DFT results

Crystal	Symmetry	Case	Theory	Remark	Result
Rb2PtF4Cl2	I4/mmm	on the lattice of Cs2PtF4Cl2	GGA-PBEsol	-	calculated minimum direct band gap 2.028 eV
V$_4$C$_3$	#65	-	HSE	-	calculated electronic band gap 0.00 eV
In$_2$SnGeTe$_4$	#10	-	GGA-PBEsol	-	bulk modulus B 49 GPa
BeO$_2$	#205	-	r²SCAN	without LO-TO splitting	highest optical phonon frequency at Γ 964 cm⁻¹
ScInAl$_2$N$_4$	#115	-	GGA-PBEsol	-	atomic volume 12.5 Å³ per atom
TaMo2W3	P4/mmm	-	r²SCAN	-	near-Fermi-level density of states (DOS, window half-width ≈ 0.2 eV) 0.416 states/eV per atom; orientationally averaged unscreened plasma frequency 6.805 eV; free-carrier plasma energy in the ab plane 6.841 eV; intraband plasma frequency ω$_p$ (E ∥ c) 6.733 eV; orientation-averaged ρλ product 9.374 10⁻¹⁶ Ω m²; ρλ perpendicular to the c-axis 9.514 10⁻¹⁶ Ω m²
Ga5P4As	I-4m2	-	GFN1-xTB (tight binding)	-	second-order elastic constant C$_{44}$ 46.65 GPa; Poisson's ratio from the Hill-averaged bulk and shear moduli 0.266; Vickers hardness H$_V$ from an empirical formula 5.581 GPa; polycrystalline P-wave velocity 5.388 km s⁻¹; polycrystalline transverse sound velocity 3.043 km s⁻¹; θ$_D$ from elastic constants 355.5 K
YScCu$_2$O$_2$Se$_2$	#99	-	GGA-PBEsol	-	second-order elastic constant C$_{13}$ 62.12 GPa; second-order elastic constant C$_{33}$ 123.2 GPa; second-order elastic constant C$_{44}$ 7.39 GPa; Poisson's ratio from the Hill-averaged bulk and shear moduli 0.378